Computed values

WC predicts that a nanosheet of TiSSe (remark: doubtful) has an EA of 5.84 eV.
PBEsol predicts that a nanosheet of Zn$_3$Pb$_2$SiCl$_{18}$ has an EA of 6.13 eV.